Simulation summary

According to HSE06 hybrid DFT, the (11-20) surface of PdAg (space group P-6m2) (5.6 Å film) has a work function of 4.63 eV.
At the vdW-DF-cx level, the Hf₃C₂N(10-10) surface (space group #164) (5.6 Å thin film) shows a work function of 4.00 eV.
At the HISS level, the BaPd₂SnSb(010) surface (space group #11) (4.7 Å thin film) shows a work function of 3.76 eV.
According to mBEEF, the CaMnAsH(100) surface (space group #129) (3.8 Å thin film) has a work function of 3.57 eV.